Calculated properties

Task: estimate the r2SCAN+U+rVV10 result for Fe₄O₉Ta₂ (C2, #5).
Answer: volume per atom 11.2 Å³/atom

Task: estimate the r²SCAN result for Ga8Si (Cmce).
Answer: volume per atom 19.0 Å³/atom

Q: What does r²SCAN give for Fe₆P₄Ta (P6̄m2, #187)?
A: The volume per atom is 11.6 Å³/atom.

Task: estimate the r2SCAN+rVV10 result for Pt₂Te₅Y₂ (C2/m, #12).
Answer: volume per atom 29.3 Å³/atom

Q: What does r2SCAN+rVV10 give for BiGaS₅Ti (P1̄, #2)?
A: The volume per atom is 23.0 Å³/atom.

Q: What does r²SCAN give for GeNbNi (Pnma, #62)?
A: The volume per atom is 14.1 Å³/atom.

Q: What does r²SCAN give for AlB₄Fe₃Mn (P4₂mc, #105)?
A: The volume per atom is 8.7 Å³/atom.

Q: What does r²SCAN give for AgO₆ScTe₂ (P3̄, #147)?
A: The volume per atom is 17.6 Å³/atom.

Task: estimate the r²SCAN result for AlFeGa₂ (Pmn2₁, #31).
Answer: volume per atom 15.4 Å³/atom

Task: estimate the r²SCAN result for GeS₅Sr₂Zn (Pbca, #61).
Answer: volume per atom 24.5 Å³/atom

Task: estimate the r2SCAN+U result for NbO₅Ti₂ (Pmn2₁, #31).
Answer: volume per atom 11.0 Å³/atom

Task: estimate the r2SCAN+rVV10 result for Mg₂MoSe₃ (P4/nmm, #129).
Answer: volume per atom 21.0 Å³/atom

Task: estimate the r2SCAN+rVV10 result for In3P2 (Cmc21).
Answer: volume per atom 26.3 Å³/atom

Q: What does r²SCAN give for InLa₂Zn (Fm3̄m, #225)?
A: The volume per atom is 29.4 Å³/atom.

Task: estimate the r²SCAN result for BCoV (Pnma, #62).
Answer: volume per atom 9.3 Å³/atom

Q: What does r²SCAN give for Mn₃SiTi₂ (P6₃/mmc, #194)?
A: The volume per atom is 13.5 Å³/atom.

Q: What does r2SCAN+rVV10 give for F₂NReSeY (P1̄, #2)?
A: The volume per atom is 16.0 Å³/atom.

Task: estimate the r²SCAN result for CaCuNiTe₃ (Cmcm, #63).
Answer: volume per atom 23.7 Å³/atom

Task: estimate the r²SCAN result for Nb₂O₇Si (P1̄, #2).
Answer: volume per atom 12.8 Å³/atom

Task: estimate the r2SCANh result for HfO₆SrTa₂ (Pmmm, #47).
Answer: volume per atom 12.8 Å³/atom

Task: estimate the r²SCAN result for YTa3N6 (Cmcm).
Answer: volume per atom 12.3 Å³/atom

Q: What does r2SCAN+rVV10 give for YRhGaSb3 (P-3m1)?
A: The volume per atom is 24.3 Å³/atom.

Task: estimate the r2SCAN+rVV10 result for SnCF8 (P-42m).
Answer: volume per atom 15.6 Å³/atom

Q: What does r²SCAN give for calcium arsenide (Ca₃As₂) (Pnma, #62)?
A: The volume per atom is 27.1 Å³/atom.

Task: estimate the r²SCAN result for Ag2Zn2SiO5 (P21).
Answer: volume per atom 12.7 Å³/atom

Q: What does r²SCAN give for Au₂TcTl₅ (P4/nmm, #129)?
A: The volume per atom is 25.5 Å³/atom.

Q: What does r²SCAN give for GaMn₈Ti₇ (Pm3̄m, #221)?
A: The volume per atom is 14.0 Å³/atom.

Q: What does r2SCAN+rVV10 give for AlO₂Sn (P2₁/c, #14)?
A: The volume per atom is 13.7 Å³/atom.

Q: What does r2SCAN+U+rVV10 give for Bi₂CoO₆Sn (P2₁/c, #14)?
A: The volume per atom is 12.7 Å³/atom.

Q: What does r²SCAN give for manganese diantimonide (MnSb₂) (Pa3̄, #205)?
A: The volume per atom is 24.3 Å³/atom.

Q: What does r²SCAN give for CsNiO₂ (C2/m, #12)?
A: The volume per atom is 21.8 Å³/atom.

Q: What does r2SCAN+rVV10 give for CuNiS₄Y (Pm, #6)?
A: The volume per atom is 17.6 Å³/atom.